Relaxed structures from a DFT study of F on Se's site in free-standing monolayer WSe2 (2H) under 4% biaxial tension

They can include metastable forms and reference structures, such as a clean host or a free molecule. Learned potentials proposed many of the starting structures, and made any amorphous part.

A slab (FSe71W36, charge -2, net moment 3 μB), relaxed in r2SCAN+rVV10:
108
Lattice="20.5869 0 0 -10.2934 17.8287 0 0 0 19" pbc="T T F"
Se -8.506 16.772 7.819
Se 8.508 16.772 7.819
Se 3.394 2.018 7.939
Se 17.194 2.018 7.938
Se 5.146 4.948 7.949
Se 15.442 4.948 7.948
Se -1.728 4.953 7.915
Se 1.729 4.953 7.916
Se -3.431 7.924 7.928
Se 0.001 7.932 7.917
Se 3.432 7.923 7.929
Se 6.861 7.912 7.938
Se 10.294 7.91 7.94
Se 13.727 7.913 7.938
Se -5.14 10.887 7.926
Se -1.714 10.902 7.924
Se 1.715 10.902 7.924
Se 5.141 10.887 7.926
Se 8.574 10.877 7.921
Se 12.014 10.877 7.921
Se -6.839 13.839 7.904
Se 6.84 13.839 7.904
Se 10.294 13.842 7.899
Se -3.424 13.871 7.926
Se 0.001 13.877 7.932
Se 3.426 13.871 7.925
Se -5.144 16.849 7.931
Se -1.715 16.849 7.942
Se 1.716 16.848 7.942
Se 5.145 16.849 7.93
Se 0.001 1.914 7.958
Se 6.845 1.99 7.953
Se 10.294 1.986 7.954
Se 13.742 1.99 7.952
Se 8.576 4.945 7.951
Se 12.012 4.945 7.951
W 10.294 17.624 9.371
W 3.398 0.001 9.522
W 17.19 0.001 9.522
W -1.668 3.014 9.536
W 1.669 3.014 9.536
W 0.001 5.943 9.526
W -5.144 8.912 9.547
W -1.714 8.92 9.538
W 1.715 8.92 9.538
W 5.145 8.912 9.547
W 8.577 8.908 9.549
W 12.011 8.908 9.549
W -6.859 11.877 9.535
W -3.429 11.889 9.541
W 0.001 11.891 9.542
W 3.43 11.889 9.541
W 6.86 11.877 9.535
W 10.294 11.871 9.526
W -8.558 14.844 9.498
W 8.559 14.844 9.497
W -5.149 14.853 9.534
W -1.717 14.862 9.549
W 1.718 14.862 9.549
W 5.15 14.853 9.534
W 6.856 0.003 9.556
W 10.294 0.002 9.562
W 13.732 0.003 9.556
W 5.117 2.971 9.568
W 8.57 2.97 9.569
W 12.018 2.97 9.568
W 15.471 2.971 9.567
W -3.424 5.949 9.551
W 3.425 5.949 9.552
W 6.859 5.94 9.563
W 10.294 5.937 9.564
W 13.729 5.94 9.562
F 0 2.448 10.788
Se 0 7.924 11.147
Se -6.868 13.864 11.142
Se 6.87 13.865 11.142
Se 10.294 13.869 11.113
Se -8.614 16.84 11.107
Se -5.176 16.841 11.146
Se 5.177 16.841 11.145
Se 8.615 16.84 11.107
Se 3.348 1.976 11.152
Se 6.84 1.979 11.179
Se 10.294 1.979 11.181
Se 13.748 1.979 11.178
Se 17.24 1.977 11.152
Se -1.701 4.968 11.159
Se 1.702 4.968 11.16
Se 5.132 4.954 11.176
Se 8.574 4.951 11.181
Se 12.014 4.951 11.18
Se 15.456 4.954 11.175
Se -3.424 7.933 11.161
Se 3.425 7.933 11.161
Se 6.859 7.927 11.169
Se 10.294 7.925 11.169
Se 13.729 7.927 11.169
Se -5.145 10.897 11.156
Se -1.714 10.899 11.155
Se 1.715 10.899 11.155
Se 5.146 10.897 11.157
Se 8.58 10.897 11.153
Se 12.008 10.897 11.153
Se -3.437 13.87 11.157
Se 0.001 13.869 11.162
Se 3.438 13.87 11.157
Se -1.722 16.838 11.171
Se 1.723 16.837 11.171

A slab (FSe71W36, charge +1), relaxed in HSE06:
108
Lattice="20.5122 0 0 -10.2561 17.7641 0 0 0 19" pbc="T T F"
Se 0 1.98 7.833
Se 3.415 2.009 7.882
Se 6.835 1.986 7.918
Se 10.256 1.983 7.926
Se 13.678 1.986 7.919
Se 17.097 2.009 7.883
Se -1.734 4.92 7.885
Se 1.734 4.92 7.885
Se 5.134 4.942 7.923
Se 8.548 4.941 7.929
Se 11.964 4.941 7.929
Se 15.378 4.942 7.924
Se -3.423 7.892 7.919
Se 0 7.883 7.911
Se 3.423 7.892 7.919
Se 6.841 7.897 7.927
Se 10.256 7.897 7.932
Se 13.672 7.897 7.928
Se -5.131 10.856 7.923
Se -1.711 10.853 7.917
Se 1.711 10.853 7.917
Se 5.132 10.856 7.923
Se 8.548 10.855 7.923
Se 11.964 10.855 7.923
Se -6.845 13.819 7.913
Se -3.423 13.82 7.914
Se 0 13.82 7.918
Se 3.423 13.82 7.915
Se 6.845 13.819 7.913
Se 10.256 13.812 7.915
Se -8.575 16.77 7.878
Se -5.14 16.789 7.906
Se -1.712 16.786 7.916
Se 1.712 16.786 7.916
Se 5.14 16.789 7.907
Se 8.575 16.77 7.879
W 0 0.035 9.464
W 3.377 0.027 9.5
W 6.827 0.011 9.529
W 10.256 0.005 9.536
W 13.686 0.011 9.529
W 17.136 0.028 9.5
W -1.683 2.949 9.469
W 1.683 2.949 9.468
W 5.114 2.964 9.534
W 8.541 2.967 9.544
W 11.971 2.967 9.544
W 15.399 2.964 9.535
W -3.412 5.913 9.536
W 0 5.876 9.505
W 3.412 5.912 9.536
W 6.838 5.925 9.547
W 10.256 5.924 9.55
W 13.674 5.925 9.547
W -5.127 8.879 9.542
W -1.711 8.873 9.532
W 1.711 8.873 9.532
W 5.128 8.879 9.542
W 8.546 8.886 9.547
W 11.967 8.886 9.547
W -6.843 11.85 9.538
W -3.42 11.846 9.535
W 0 11.84 9.533
W 3.42 11.846 9.535
W 6.843 11.85 9.538
W 10.256 11.845 9.54
W -8.554 14.819 9.527
W -5.14 14.812 9.526
W -1.714 14.81 9.532
W 1.715 14.81 9.532
W 5.14 14.812 9.526
W 8.554 14.819 9.527
F 0 1.977 10.648
Se 3.362 1.984 11.123
Se 17.151 1.984 11.123
Se -1.688 4.884 11.126
Se 1.689 4.884 11.126
Se 0 7.859 11.134
Se -1.708 10.851 11.15
Se 1.709 10.851 11.15
Se -6.844 13.833 11.148
Se -3.427 13.826 11.147
Se 0 13.821 11.147
Se 3.427 13.826 11.147
Se 6.845 13.833 11.148
Se 10.256 13.829 11.149
Se -8.583 16.825 11.119
Se -5.163 16.8 11.128
Se -1.718 16.784 11.149
Se 1.719 16.784 11.149
Se 5.163 16.8 11.129
Se 8.583 16.825 11.119
Se 6.823 1.976 11.154
Se 10.256 1.976 11.158
Se 13.689 1.976 11.154
Se 5.121 4.933 11.157
Se 8.545 4.936 11.167
Se 11.968 4.936 11.167
Se 15.392 4.933 11.158
Se -3.412 7.888 11.155
Se 3.412 7.888 11.155
Se 6.835 7.899 11.165
Se 10.256 7.9 11.166
Se 13.677 7.899 11.165
Se -5.128 10.861 11.154
Se 5.128 10.861 11.154
Se 8.547 10.864 11.161
Se 11.966 10.864 11.161

A slab (FSe71W36, net moment 1 μB), relaxed in HSE06:
108
Lattice="20.5122 0 0 -10.2561 17.7641 0 0 0 19" pbc="T T F"
Se -8.477 16.721 7.82
Se 8.477 16.72 7.82
Se 0.001 1.933 7.939
Se 3.384 2.021 7.935
Se 6.823 1.987 7.949
Se 13.69 1.987 7.948
Se 17.13 2.021 7.936
Se -1.723 4.929 7.914
Se 1.725 4.93 7.914
Se 5.128 4.933 7.944
Se 8.545 4.932 7.946
Se 11.968 4.932 7.946
Se 15.386 4.933 7.944
Se -3.419 7.896 7.922
Se 0 7.902 7.914
Se 3.42 7.897 7.922
Se 6.836 7.886 7.932
Se 10.257 7.884 7.934
Se 13.677 7.886 7.931
Se -5.121 10.85 7.919
Se 5.122 10.85 7.919
Se 8.542 10.84 7.913
Se 11.971 10.84 7.913
Se -1.708 10.863 7.918
Se 1.708 10.863 7.919
Se -6.815 13.795 7.896
Se -3.413 13.824 7.921
Se 0 13.829 7.928
Se 3.414 13.824 7.92
Se 6.815 13.794 7.896
Se 10.257 13.794 7.89
Se -5.127 16.795 7.927
Se -1.71 16.791 7.937
Se 1.71 16.791 7.937
Se 5.127 16.795 7.927
Se 10.257 1.983 7.951
W 10.256 17.598 9.359
W 3.389 0.017 9.523
W 17.123 0.016 9.522
W -1.66 3.001 9.541
W 1.663 3.001 9.541
W -3.412 5.931 9.549
W 0.001 5.918 9.524
W 3.413 5.932 9.549
W -5.125 8.881 9.542
W -1.71 8.888 9.534
W 1.711 8.888 9.534
W 5.126 8.881 9.542
W 8.545 8.879 9.543
W 11.969 8.879 9.544
W -6.834 11.838 9.529
W -3.416 11.848 9.536
W 0 11.848 9.538
W 3.417 11.848 9.536
W 6.835 11.837 9.528
W 10.257 11.831 9.519
W -8.529 14.79 9.492
W -5.133 14.803 9.53
W -1.712 14.812 9.545
W 1.712 14.811 9.545
W 5.133 14.803 9.529
W 8.53 14.79 9.492
W 6.832 0.009 9.554
W 10.256 0.004 9.56
W 13.681 0.009 9.553
W 5.101 2.965 9.566
W 8.539 2.965 9.566
W 11.975 2.965 9.566
W 15.412 2.965 9.566
W 6.835 5.922 9.559
W 10.257 5.919 9.56
W 13.679 5.922 9.559
F 0.001 2.446 10.796
Se 0.001 7.894 11.144
Se 8.549 10.861 11.148
Se 11.964 10.861 11.148
Se -6.846 13.817 11.139
Se 6.846 13.817 11.138
Se 10.257 13.821 11.109
Se -8.591 16.784 11.095
Se -5.157 16.785 11.145
Se 5.158 16.784 11.144
Se 8.59 16.782 11.095
Se 3.345 1.976 11.158
Se 6.818 1.975 11.179
Se 10.257 1.976 11.179
Se 13.695 1.975 11.179
Se 17.168 1.975 11.157
Se 5.116 4.942 11.175
Se 8.544 4.939 11.18
Se 11.97 4.939 11.18
Se 15.397 4.942 11.175
Se -1.696 4.953 11.161
Se 1.698 4.954 11.16
Se -3.412 7.907 11.16
Se 3.414 7.907 11.16
Se 6.835 7.902 11.166
Se 10.257 7.901 11.166
Se 13.679 7.902 11.167
Se -5.127 10.861 11.153
Se -1.708 10.861 11.153
Se 1.709 10.861 11.153
Se 5.128 10.861 11.152
Se -3.427 13.822 11.154
Se 0 13.82 11.158
Se 3.427 13.822 11.154
Se -1.716 16.779 11.171
Se 1.717 16.779 11.17

A slab (FSe71W36, net moment 1 μB), relaxed in HSE06:
108
Lattice="20.5122 0 0 -10.2561 17.7641 0 0 0 19" pbc="T T F"
Se 17.003 1.944 7.821
Se -1.729 5.027 7.821
Se -0.043 1.998 7.938
Se 3.417 1.992 7.911
Se 6.835 1.977 7.921
Se 10.243 1.973 7.92
Se 13.639 1.968 7.898
Se 1.727 4.882 7.935
Se 5.122 4.937 7.943
Se 8.534 4.94 7.931
Se 11.945 4.94 7.914
Se 15.36 4.948 7.893
Se -3.432 7.928 7.898
Se 0.01 7.889 7.928
Se 3.417 7.878 7.948
Se 6.829 7.897 7.945
Se 10.242 7.903 7.934
Se 13.659 7.91 7.914
Se -5.134 10.867 7.92
Se -1.705 10.859 7.921
Se 1.716 10.851 7.937
Se 8.541 10.861 7.944
Se 11.954 10.864 7.931
Se -6.842 13.817 7.921
Se -3.416 13.816 7.918
Se 0.006 13.813 7.928
Se 3.426 13.813 7.937
Se 6.851 13.826 7.947
Se 10.25 13.82 7.943
Se -8.563 16.77 7.911
Se -5.126 16.776 7.912
Se -1.708 16.775 7.918
Se 1.709 16.772 7.921
Se 5.138 16.771 7.928
Se 8.601 16.788 7.935
Se 5.131 10.854 7.95
W 18.652 3.046 9.36
W 0.054 0.025 9.54
W 3.411 0.004 9.521
W 6.838 0.001 9.533
W 13.671 0.007 9.531
W 17.119 0.02 9.523
W 1.716 2.901 9.539
W 5.129 2.953 9.547
W 8.54 2.961 9.542
W 11.955 2.963 9.53
W 15.359 2.954 9.494
W -3.426 5.946 9.494
W -0.005 5.89 9.523
W 10.247 5.923 9.544
W 13.66 5.93 9.521
W -1.718 8.881 9.531
W 11.959 8.888 9.544
W 15.376 8.889 9.53
W -6.842 11.849 9.542
W -3.418 11.845 9.537
W 0.001 11.839 9.546
W -8.54 14.807 9.547
W -5.129 14.802 9.533
W -1.71 14.803 9.538
W 1.713 14.804 9.546
W -0.002 17.762 9.537
W 3.404 5.898 9.565
W 6.832 5.921 9.558
W 1.709 8.875 9.553
W 5.122 8.875 9.565
W 8.54 8.886 9.559
W 3.417 11.843 9.559
W 10.254 11.847 9.558
W 6.841 11.851 9.565
W 5.133 14.806 9.553
W 8.559 14.828 9.565
F 0.404 1.74 10.794
Se 13.674 1.983 11.141
Se 17.116 2.01 11.097
Se -1.73 4.896 11.097
Se 11.965 4.936 11.149
Se 15.383 4.934 11.111
Se -3.427 7.891 11.141
Se -0.013 7.868 11.145
Se 13.673 7.894 11.149
Se -5.134 16.78 11.143
Se 5.145 16.801 11.145
Se 3.424 1.956 11.158
Se 6.839 1.965 11.159
Se 10.254 1.973 11.153
Se 1.67 4.87 11.157
Se 5.124 4.922 11.173
Se 8.546 4.931 11.166
Se 3.406 7.88 11.178
Se 6.834 7.892 11.179
Se 10.256 7.895 11.165
Se -1.713 10.849 11.155
Se -5.129 10.857 11.153
Se 1.703 10.851 11.17
Se 5.126 10.857 11.178
Se 8.547 10.86 11.179
Se 11.968 10.858 11.166
Se -6.83 13.819 11.159
Se -3.419 13.818 11.153
Se -0.002 13.817 11.158
Se 3.419 13.824 11.17
Se 6.844 13.835 11.178
Se 10.264 13.826 11.173
Se -8.529 16.781 11.158
Se -1.711 16.777 11.153
Se 1.713 16.784 11.155
Se 8.582 16.843 11.157

A slab (FSe71W36, charge -1), relaxed in HSE06:
108
Lattice="20.5122 0 0 -10.2561 17.7641 0 0 0 19" pbc="T T F"
Se -8.467 16.711 7.818
Se 8.463 16.706 7.815
Se 0.001 1.937 7.946
Se -1.716 4.93 7.927
Se 1.718 4.931 7.926
Se -3.418 7.896 7.927
Se 0 7.905 7.918
Se 3.419 7.897 7.926
Se 6.834 7.88 7.938
Se 10.257 7.878 7.939
Se 13.68 7.88 7.938
Se -5.12 10.847 7.921
Se 5.12 10.847 7.921
Se 8.54 10.834 7.916
Se 11.973 10.834 7.916
Se -1.707 10.863 7.92
Se 1.707 10.862 7.92
Se -6.813 13.789 7.895
Se -3.41 13.819 7.921
Se -0.001 13.826 7.928
Se 3.408 13.818 7.92
Se 6.812 13.787 7.895
Se 10.256 13.786 7.886
Se -5.117 16.784 7.919
Se -1.709 16.789 7.942
Se 1.708 16.788 7.942
Se 5.114 16.781 7.917
Se 3.369 2.017 7.958
Se 6.813 1.984 7.961
Se 10.257 1.979 7.959
Se 13.701 1.984 7.961
Se 17.147 2.015 7.96
Se 5.121 4.926 7.953
Se 8.543 4.926 7.955
Se 11.971 4.925 7.955
Se 15.393 4.925 7.954
W 10.251 17.604 9.309
W 0.001 5.932 9.535
W -5.123 8.882 9.546
W -1.709 8.891 9.538
W 1.709 8.891 9.538
W 5.124 8.882 9.545
W 8.544 8.874 9.547
W 11.969 8.874 9.547
W -6.832 11.834 9.53
W -3.416 11.845 9.538
W 0 11.848 9.539
W 3.416 11.845 9.537
W 6.832 11.833 9.53
W 10.256 11.827 9.517
W -8.527 14.783 9.485
W -5.128 14.798 9.528
W -1.71 14.807 9.547
W 1.709 14.806 9.547
W 5.126 14.797 9.527
W 8.526 14.782 9.485
W 6.85 17.745 9.514
W -6.852 17.751 9.516
W 6.829 -0.002 9.557
W 10.256 0 9.565
W -1.637 3.015 9.57
W 1.643 3.017 9.569
W 5.091 2.964 9.579
W 8.537 2.959 9.573
W 11.977 2.958 9.573
W 15.423 2.963 9.579
W -3.412 5.936 9.556
W 3.414 5.937 9.555
W 6.83 5.917 9.566
W 10.257 5.914 9.566
W 13.684 5.917 9.566
W 3.427 17.762 9.557
F 0.005 2.573 10.871
Se 8.549 10.859 11.148
Se 11.964 10.859 11.148
Se -6.847 13.819 11.137
Se 6.845 13.817 11.137
Se 10.256 13.823 11.103
Se -8.617 16.8 11.072
Se -5.155 16.772 11.147
Se 5.154 16.77 11.146
Se 8.612 16.797 11.074
Se 3.332 1.949 11.161
Se 17.183 1.945 11.159
Se 6.811 1.968 11.183
Se 10.257 1.971 11.184
Se 13.702 1.967 11.183
Se 5.111 4.94 11.184
Se 8.542 4.934 11.185
Se 11.972 4.933 11.184
Se 15.403 4.939 11.184
Se -1.7 4.974 11.175
Se 1.703 4.975 11.175
Se -3.412 7.912 11.164
Se 0 7.906 11.152
Se 3.413 7.913 11.164
Se 6.833 7.9 11.169
Se 10.257 7.897 11.169
Se 13.681 7.9 11.169
Se -5.127 10.861 11.155
Se -1.708 10.863 11.155
Se 1.708 10.863 11.155
Se 5.127 10.86 11.154
Se -3.426 13.818 11.154
Se 0 13.818 11.16
Se 3.425 13.818 11.154
Se -1.717 16.774 11.173
Se 1.716 16.773 11.172

A slab (FSe71W36, charge -1, net moment 2 μB), relaxed in HSE06:
108
Lattice="20.5122 0 0 -10.2561 17.7641 0 0 0 19" pbc="T T F"
Se -8.469 16.709 7.826
Se 8.469 16.71 7.824
Se 3.384 2.013 7.946
Se 13.691 1.982 7.95
Se 17.131 2.015 7.944
Se -1.722 4.935 7.92
Se 1.723 4.936 7.921
Se 5.128 4.93 7.947
Se 8.545 4.929 7.947
Se 11.968 4.929 7.947
Se 15.385 4.93 7.947
Se -3.42 7.897 7.929
Se 0 7.906 7.917
Se 3.421 7.897 7.929
Se 6.836 7.886 7.936
Se 10.257 7.883 7.936
Se 13.677 7.886 7.935
Se -5.122 10.849 7.926
Se 5.122 10.849 7.926
Se 8.543 10.839 7.92
Se 11.97 10.84 7.921
Se -1.708 10.864 7.924
Se 1.709 10.864 7.924
Se -6.811 13.79 7.906
Se -3.412 13.821 7.926
Se 0.001 13.826 7.931
Se 3.413 13.821 7.926
Se 6.812 13.79 7.905
Se 10.256 13.794 7.905
Se -5.125 16.787 7.935
Se -1.709 16.787 7.94
Se 1.711 16.787 7.94
Se 5.127 16.788 7.935
Se 0.001 1.906 7.965
Se 6.823 1.982 7.951
Se 10.257 1.978 7.95
W 10.255 17.547 9.373
W 3.389 0.001 9.529
W 17.126 0.004 9.528
W -1.665 3.007 9.543
W 1.668 3.008 9.543
W -0.001 5.928 9.528
W -5.126 8.882 9.545
W -1.708 8.89 9.537
W 1.709 8.89 9.537
W 5.127 8.882 9.545
W 8.546 8.877 9.546
W 11.967 8.877 9.546
W -6.834 11.834 9.535
W -3.416 11.846 9.54
W 0 11.849 9.541
W 3.417 11.847 9.54
W 6.835 11.834 9.535
W 10.256 11.827 9.526
W -8.521 14.789 9.501
W -5.127 14.797 9.536
W -1.71 14.808 9.547
W 1.712 14.808 9.547
W 5.129 14.797 9.535
W 8.521 14.789 9.501
W 6.835 0.005 9.555
W 10.257 0.002 9.558
W 13.679 0.005 9.555
W 5.106 2.964 9.566
W 8.541 2.96 9.564
W 11.973 2.96 9.563
W 15.408 2.963 9.566
W -3.415 5.929 9.551
W 3.417 5.93 9.552
W 6.835 5.92 9.558
W 10.257 5.917 9.558
W 13.678 5.92 9.558
F 0.002 2.442 10.784
Se 0 7.899 11.146
Se -6.84 13.811 11.144
Se 6.841 13.811 11.144
Se 10.256 13.819 11.112
Se -8.58 16.772 11.111
Se -5.152 16.779 11.146
Se 5.154 16.78 11.145
Se 8.581 16.772 11.112
Se 3.347 1.974 11.152
Se 6.821 1.973 11.176
Se 10.257 1.972 11.175
Se 13.693 1.973 11.176
Se 17.167 1.974 11.153
Se 5.119 4.939 11.173
Se 8.545 4.935 11.175
Se 11.969 4.935 11.175
Se 15.395 4.939 11.173
Se -1.698 4.959 11.161
Se 1.698 4.96 11.16
Se -3.413 7.907 11.158
Se 3.414 7.907 11.159
Se 6.835 7.899 11.165
Se 10.257 7.896 11.165
Se 13.678 7.899 11.165
Se -5.126 10.857 11.155
Se -1.707 10.861 11.154
Se 1.708 10.861 11.154
Se 5.127 10.858 11.155
Se 8.55 10.857 11.151
Se 11.964 10.857 11.151
Se -3.422 13.819 11.157
Se 0.001 13.819 11.159
Se 3.424 13.819 11.157
Se -1.713 16.777 11.169
Se 1.715 16.777 11.169

A slab (FSe71W36, charge +1), relaxed in rev-vdW-DF2:
108
Lattice="20.6193 0 0 -10.3097 17.8569 0 0 0 19" pbc="T T F"
Se 0.002 1.984 7.815
Se 3.433 2.014 7.871
Se 6.868 1.993 7.903
Se 10.309 1.99 7.906
Se 13.751 1.994 7.898
Se 17.189 2.015 7.866
Se -1.742 4.943 7.868
Se 1.742 4.941 7.87
Se 5.161 4.964 7.906
Se 8.592 4.964 7.909
Se 12.026 4.964 7.908
Se 15.459 4.965 7.904
Se -3.442 7.929 7.902
Se 0 7.921 7.893
Se 3.441 7.928 7.902
Se 6.876 7.936 7.909
Se 10.309 7.937 7.912
Se 13.743 7.937 7.909
Se -5.16 10.91 7.909
Se -1.721 10.907 7.902
Se 1.72 10.907 7.901
Se 5.159 10.909 7.906
Se 8.593 10.909 7.908
Se 12.026 10.91 7.91
Se -6.883 13.888 7.903
Se -3.444 13.889 7.903
Se -0.001 13.888 7.901
Se 3.442 13.889 7.898
Se 6.883 13.888 7.899
Se 10.311 13.881 7.904
Se -8.617 16.853 7.87
Se -5.167 16.871 7.893
Se -1.723 16.869 7.901
Se 1.721 16.87 7.898
Se 5.168 16.872 7.887
Se 8.622 16.853 7.866
W 0.001 0.036 9.471
W 3.397 0.022 9.505
W 6.861 0.008 9.533
W 10.31 0.003 9.536
W 13.759 0.009 9.528
W 17.224 0.024 9.5
W -1.686 2.959 9.469
W 1.688 2.959 9.472
W 5.141 2.979 9.539
W 8.587 2.98 9.543
W 12.033 2.98 9.541
W 15.479 2.978 9.535
W 0 5.905 9.505
W 3.431 5.939 9.538
W 17.188 5.94 9.537
W 6.874 5.953 9.547
W 10.309 5.952 9.547
W 13.745 5.953 9.545
W -1.72 8.914 9.533
W 1.719 8.914 9.533
W 5.155 8.923 9.543
W 8.591 8.929 9.548
W 12.028 8.928 9.548
W 15.464 8.922 9.544
W -3.439 11.903 9.54
W 0 11.899 9.535
W 3.439 11.904 9.536
W 6.878 11.907 9.542
W 10.309 11.903 9.547
W 13.741 11.907 9.545
W -5.168 14.887 9.534
W -1.723 14.884 9.535
W 1.723 14.884 9.532
W 5.168 14.887 9.528
W 8.601 14.892 9.535
W 12.02 14.891 9.538
F 0.005 1.982 10.67
Se 3.378 1.993 11.145
Se 17.243 1.993 11.141
Se -1.697 4.904 11.144
Se 1.695 4.904 11.145
Se -8.629 16.912 11.144
Se 5.19 16.886 11.148
Se 8.629 16.912 11.142
Se 6.86 1.984 11.175
Se 10.311 1.984 11.175
Se 13.761 1.984 11.17
Se 5.149 4.958 11.179
Se 8.591 4.959 11.184
Se 12.029 4.958 11.182
Se 15.47 4.956 11.176
Se -3.43 7.924 11.174
Se 0 7.896 11.153
Se 3.43 7.926 11.174
Se 6.871 7.937 11.184
Se 10.309 7.936 11.184
Se 13.747 7.935 11.184
Se -5.155 10.912 11.178
Se -1.717 10.903 11.171
Se 1.717 10.904 11.169
Se 5.154 10.914 11.175
Se 8.59 10.915 11.184
Se 12.027 10.914 11.185
Se -6.881 13.9 11.176
Se -3.444 13.895 11.171
Se 0.001 13.889 11.167
Se 3.445 13.896 11.166
Se 6.879 13.901 11.171
Se 10.308 13.895 11.178
Se -5.189 16.885 11.155
Se -1.726 16.869 11.17
Se 1.729 16.869 11.166

A slab (FSe71W36, net moment 1 μB), relaxed in rev-vdW-DF2:
108
Lattice="20.6193 0 0 -10.3097 17.8569 0 0 0 19" pbc="T T F"
Se -8.54 16.806 7.807
Se 8.539 16.806 7.807
Se 0 1.941 7.914
Se 3.396 2.027 7.914
Se 6.854 1.995 7.924
Se 10.31 1.991 7.925
Se 13.765 1.995 7.923
Se 17.224 2.027 7.914
Se -1.731 4.954 7.892
Se 1.731 4.955 7.892
Se 5.152 4.957 7.922
Se 8.589 4.957 7.922
Se 12.031 4.957 7.922
Se 15.467 4.957 7.921
Se -3.438 7.936 7.901
Se 0 7.942 7.892
Se 3.438 7.937 7.901
Se 6.872 7.927 7.911
Se 10.31 7.925 7.913
Se 13.748 7.927 7.911
Se -5.15 10.906 7.9
Se -1.718 10.918 7.897
Se 1.718 10.918 7.897
Se 5.15 10.906 7.9
Se 8.587 10.896 7.897
Se 12.032 10.896 7.896
Se -6.857 13.866 7.88
Se -3.434 13.894 7.898
Se 0 13.898 7.903
Se 3.434 13.894 7.898
Se 6.857 13.866 7.88
Se 10.31 13.864 7.877
Se -5.159 16.878 7.902
Se -1.721 16.877 7.912
Se 1.721 16.877 7.912
Se 5.159 16.878 7.902
W 10.309 17.711 9.372
W 3.399 0.008 9.516
W 6.864 0.006 9.546
W 13.756 0.006 9.546
W 17.22 0.008 9.516
W -1.664 3.01 9.537
W 1.664 3.01 9.538
W 0 5.948 9.519
W -3.43 5.961 9.545
W 3.431 5.961 9.545
W -5.152 8.926 9.54
W -1.719 8.932 9.532
W 1.719 8.932 9.532
W 5.152 8.926 9.541
W 8.589 8.923 9.543
W 12.031 8.923 9.543
W -6.871 11.898 9.53
W -3.435 11.908 9.534
W 0 11.909 9.534
W 3.435 11.908 9.534
W 6.871 11.898 9.531
W 10.31 11.891 9.523
W -8.578 14.868 9.498
W -5.162 14.878 9.527
W -1.722 14.887 9.539
W 1.721 14.887 9.539
W 5.161 14.878 9.527
W 8.577 14.868 9.498
W 10.31 0.002 9.551
W 5.124 2.978 9.562
W 8.582 2.977 9.559
W 12.038 2.977 9.558
W 15.495 2.978 9.561
W 10.31 5.948 9.555
W 6.869 5.951 9.555
W 13.75 5.951 9.555
F 0 2.448 10.819
Se 10.31 13.89 11.135
Se -8.639 16.879 11.117
Se 8.638 16.878 11.117
Se 3.357 1.98 11.17
Se 6.851 1.983 11.19
Se 10.31 1.984 11.189
Se 13.768 1.983 11.189
Se 17.263 1.981 11.17
Se -1.706 4.974 11.173
Se 1.706 4.975 11.173
Se 5.142 4.965 11.189
Se 8.588 4.96 11.193
Se 12.032 4.96 11.193
Se 15.478 4.965 11.189
Se -3.43 7.946 11.176
Se 0 7.934 11.16
Se 3.43 7.946 11.176
Se 6.869 7.94 11.183
Se 10.31 7.938 11.182
Se 13.751 7.94 11.183
Se -5.153 10.916 11.17
Se -1.717 10.917 11.168
Se 1.717 10.916 11.168
Se 5.153 10.916 11.17
Se 8.592 10.914 11.169
Se 12.027 10.914 11.169
Se -6.881 13.889 11.159
Se -3.444 13.894 11.168
Se 0 13.892 11.171
Se 3.444 13.894 11.169
Se 6.88 13.889 11.159
Se -5.188 16.871 11.157
Se -1.726 16.866 11.181
Se 1.726 16.866 11.18
Se 5.187 16.871 11.157
